DFT results

With non-SCC DFTB (tight binding), we obtain for rock-salt SiC (Fm-3m) a relative energy E_rel (reference: R3m structure) of 894.8 meV per atom.